DD-PBE0 on HSE06 geometries predicts that Cu on Si's site in alpha-quartz SiO2 [P3221] (charge +1, spin 2, about C2 symmetry, nucleus: Cu with 4 O at 1.74 to 1.99 Å, part of the defect and with the most spin) (remark: transition-metal guests' couplings missed their lab check; a lower, rearranged state exists; the orbital term is left out, and may be large) has an axial hyperfine parameter b of copper-63 (A∥ = a_iso + 2b) of 90.0 MHz.